At the PBEsol level, niobium substituting for silicon (Nb$_\text{Si}$) in Zn$_2$SiO$_4$-V (Imma) (1 in 4) shows a lattice parameter a of 5.834 Å, a cell length b of 11.86 Å, a c lattice constant of 8.407 Å, a mean distance between the dopant and its 4 nearest neighbours of 1.910 Å and a volume change per atom of 4.459 %.
According to PBEsol, Hg substituting for Ga in Mg2Cu3Ga (P63/mmc) (1 in 6) has an electronic density of states near the Fermi level (within about 0.4 eV) of 0.293 states/eV per atom.